According to hybrid DFT (HSE06), Ga₂BiSb (P4̄m2, No. 115) (P4̄m2 ordering, 33% unlike pairs) (remark: doubtful: it includes the strain energy of another functional's geometry) has an energy difference ΔE with respect to the P4̄m2 arrangement having 17% dissimilar-atom pairs of 0.337 meV/atom.